{"compound": "Cu₂InAlO₄", "space_group": "#164", "system": "neutral vacant Cu site, 32-atom supercell, referenced to the pure elements", "method": "PET-OMat-S (machine-learned potential)", "formation energy [eV]": 0.84}